With transition-state theory on r²SCAN+rVV10, we obtain for the reaction [C5H7O2]* + Ru(tmm)(CO)3 → [C5H7O2]Ru(tmm)(CO)2* + CO (Ru(tmm)(CO)3 = tricarbonyl(trimethylenemethane)ruthenium) at a full inhibitor layer of acetylacetone (enol) (bound by Hacac + OH* → C5H7O2* + H2O; 2.0 per nm²), less one molecule per cell, on OH-terminated amorphous TiO2 (4.1 OH nm⁻²) (10 Pa gas pressure, 1.46 nm² cell) (remark: not checked against measurements; an unconfirmed saddle; one patch of a glass that a learned potential made; with estimated vibrations) a lg(r_net / s⁻¹) per site, competing pathways excluded, T = 150 °C of -17.0, a lg(r_net / s⁻¹) per site, competing pathways excluded, T = 250 °C of -13.9 and a lg(r_net / s⁻¹) per site, competing pathways excluded, T = 350 °C of -11.8.